DFT results

Formula, Symmetry, Functional, Remark, net spin moment [μB/atom]
ZnCo3N4, No. 215, r2SCAN, the magnetic order is undecided, 0.00
Sb2SiS5, P21/c, r2SCAN+rVV10, -, 0.00